We ran r²SCAN on AlIrMgZr (F$\bar{4}$3m) and found that its mean electron effective mass is 1.30 m_e.
We ran r2SCAN+rVV10 on AsCa$_3$Cl$_3$ (Pm$\bar{3}$m) and found that its mean electron effective mass is 0.55 m_e.